Computed values

When Au2 cluster adsorbed on monolayer MoTe₂ (no reaction with the surface) is calculated with PBEsol (remark: the same calculation in r2SCAN+rVV10 missed its lab check), the heaped or upright form energy, taken relative to the flat-lying form is 0.03 eV.
When Bi_4/β-Si₃N₄(0001) (bare surface) (no reaction with the surface) is calculated with r²SCAN+rVV10 (remark: this method missed its lab check; the surface is metastable, as it has a lower form), the heaped or upright form energy, taken relative to the flat-lying form is -0.64 eV.
We ran PBEsol on a 4-atom W cluster on bare monoclinic WO3(001) (unreacted with the surface) (remark: the same calculation in r2SCAN+rVV10 missed its lab check; may include a change of the surface itself; an atom lies within the surface; rests on an intact structure that is metastable against reacting with the surface) and found that its heaped or upright form energy, taken relative to the flat-lying form is 0.42 eV.
We ran PBEsol on a 5-atom Sb cluster on bare GaAs(110) (unreacted with the surface) (remark: the same calculation in r2SCAN+rVV10 missed its lab check; the flat form isn't level) and found that its heaped or upright form energy, taken relative to the flat-lying form is -0.20 eV.